| Crystal | Space group | Theory | Result |
|---|---|---|---|
| Ca₂AcSbO₆ | Pc, No. 7 | r2SCAN | volume 14.0 Å³/atom |
| ordered Hf₀.₇₅Zr₀.₂₅O₂ | I4̄2m, No. 121 | r2SCAN | hole mass (in the ab plane) 2.5 m_e; hole mass (along c) 1.4 m_e |
| In4SnBi | Pmmn | r2SCAN | width of hyperbolic range 0.00 eV; mean interband ε2 from 800 to 2500 nm 90 |
| Sr2Ag4ZnSn3 | P-4m2 | r2SCAN | electrons per atom (filled shells, Ag 4d) 9.8; band centre from the Fermi level (filled shells, Ag 4d) -5.14 eV; electrons per atom (filled shells, Zn 3d) 10; band centre from the Fermi level (filled shells, Zn 3d) -7.46 eV; electrons per atom (filled shells, Sn 5s) 1.7; band centre from the Fermi level (filled shells, Sn 5s) -7.43 eV |
| Nb14VMo | P4/mmm | r2SCAN | shear modulus 30.6 GPa; Young's modulus 86.6 GPa; Poisson ratio 0.42; density 8.51 g/cm³; hydrostatic bulk modulus 174 GPa; universal anisotropy index 2.5 |
| Y₄CuAg₂Al | R3̄m, No. 166 | r2SCAN | mean Bader charge (Y) 1.53 e; mean Bader charge (Cu) -1.64 e; mean Bader charge (Ag) -1.57 e; mean Bader charge (Al) -1.35 e |
| ScNpCl6 | C2/m | r2SCAN+rVV10 | electron mass (at 4° from [101]) 1.1 m_e; electron mass (along b) 2.4 m_e; electron mass (at 3° from [10−1]) 5.1 m_e |
| BaRhRuO₆ | P312, No. 149 | r2SCAN | largest spin moment within a sphere 1.11 μB |